First-principles data

* LaTi2Ir3 (P4/mmm, No. 123): GGA-PBEsol second-order elastic constant C44 74.79 GPa, Poisson's ratio (Voigt–Reuss–Hill average) 0.306, polycrystalline P-wave velocity 4.616 km s⁻¹, polycrystalline shear wave velocity 2.438 km s⁻¹, Debye temperature from elastic constants 317.2 K
* CsCdP (P-6m2, No. 187): GGA-PBEsol volume 31 Å3/atom
* InGa3P3As (R3m, No. 160), -1% (0001) biaxial strain: GW (G0W0@HSE06) computed band gap 1.5 eV
* BeCd2ZnSe4 (R3m): r2SCAN meta-GGA minimum optical phonon frequency ω_min at the Γ point (imaginary modes negative) 27.38 1/cm, ε_∞ (isotropic average) 6.309, static refractive index n(0) averaged over directions 2.512
* YN2 (C2/c, No. 15), at the lattice parameters of LaN2: r2SCAN meta-GGA mean NN distance 1.638 Å, average distance from the Y site to its 10 nearest neighbors 2.722 Å
* NaLiCdTiO4 (I-4), +3% biaxial strain in the (001) plane: CHGNet 0.3.0 (machine-learned potential) strain energy 2.956 meV/atom, mean in-plane stress σ_∥ (positive = tensile) 1.134 GPa
* Rb2MgCdAs2 (P-4m2, No. 115): GGA-PBEsol (remark: without LO-TO splitting) ω_max(Γ) 254 1/cm
* CdHg2ZnTeS3 (Amm2, No. 38): r2SCAN meta-GGA average distance from S to its 4 nearest neighbors 2.541 Å
* Hf2Zr2SeS4Te3 (Pm): r2SCAN+D3(BJ) volume 26 Å3/atom
* Rb2TlNO4 (Imm2, No. 44): r2SCAN+D3(BJ)-ATM conduction-band effective mass 0.88 m_e
* NiCrF6 (R-3, No. 148): PBEsol+SOC (remark: not the ground state) total magnetic moment per atom 0.5 Bohr magnetons per atom
* Ta2RuCN2 (Pm): GGA-PBEsol N(E) within ~0.2 eV of E_F 0.497 states/eV per atom, unscreened plasma energy averaged over polarisation directions 2.913 eV, orientationally averaged ρλ figure of merit 16.73 10⁻¹⁶ Ω m²
* Sr2PdSn3 (Cm, No. 8): vdW-DF-cx computed band gap 0.0 eV
* ZrTi3Se8 (Cm, No. 8): GFN1-xTB (tight binding) Hill shear modulus 20.66 GPa, Hill Young's modulus E_H 55.66 GPa, Γ-point frequency of the computational cell's topmost phonon branch 248.9 1/cm, Poisson's ratio (Voigt–Reuss–Hill average) 0.347, polycrystalline P-wave velocity 3.812 km s⁻¹, polycrystalline shear wave velocity 1.846 km s⁻¹
* SnZn4Se5 (I-4): GGA-PBEsol (remark: without LO-TO splitting) ω_max(Γ) 214 1/cm
* TiS (P6_3/mmc, No. 194): r2SCAN+rVV10 (remark: doubtful: the average over energy may be far from the value at the Fermi level itself, and can even change the other way) N(E) within ~0.2 eV of E_F 0.595 states/eV per atom
* CsRbHgGeSe4 (I222): HSE06 hybrid DFT E_form -0.8 eV atom⁻¹
* Hg4S3Se (P3m1): GGA-PBEsol compression modulus 57 GPa
* Sc6AsPS4 (C2/m, No. 12): SOGGA11 N(E) within ~0.4 eV of E_F 0.443 states/eV per atom
* LuFCl2 (C2/c, No. 15): r2SCAN meta-GGA static ε_r 11
* CdSnAsSb (I2_12_12_1, No. 24): PET-OMAD-S (machine-learned potential) Hill shear modulus 20.59 GPa, Hill Young's modulus E_H 53.64 GPa, Poisson's ratio (Voigt–Reuss–Hill average) 0.303, polycrystalline P-wave velocity 3.564 km s⁻¹, polycrystalline shear wave velocity 1.896 km s⁻¹, Debye temperature from elastic constants 200.8 K
* Ra3Sr3SO5 (Cm, No. 8): DFT-LDA computed band gap 2.6 eV
* ZnHgS2 (Pmn21): vdW-DF3-opt2 E_form -0.5 eV atom⁻¹
* TiN (P63/mmc), started as P63/mmc: r2SCAN meta-GGA calculated density 4.617 g/cm³, mean NN distance 2.018 Å, cell length a 3.494 Å, c 4.209 Å, smallest separation between any titanium atom and another atom 2.018 Å [measured: TiN (Fm-3m): density 5.29 g/cm³]